Computed values

Formula, Case, Method, Remark, Stable charge with the Fermi level at the VBM of amorphous ZrO2 [e], Stable charge with the Fermi level at the CBM of amorphous ZrO2 [e]
H_i near the a-ZrO₂/a-Al₂O₃ interface, "4.7 Å into the amorphous Al2O3 from interface 2, bonded to 1 O at charge +1, bonded to 2 Al at charge -1", HSE, one site in one model; shallow levels aren't counted; its depth differs with its charge, 1, -1
O_i near the a-ZrO₂/a-SiO₂ interface, "0.8 Å into the amorphous ZrO2 from interface 1, bonded to 2 O at charge +2, bonded to 3 Zr at charge -2", HISS, one site in one model; shallow levels aren't counted; the defect moves or rebonds away from this site; its depth differs with its charge, 2, -2